Simulation summary

cubic AlP (F$\bar{4}$3m), [111] tensile deformation with full transverse and shear relaxation by DFT-r2SCAN → shortest Al–P bond length at peak stress among bonds present in the unstrained crystal 2.38 Å, longest Al-P distance at maximum stress among pairs that are neighbours in the undeformed lattice 2.78 Å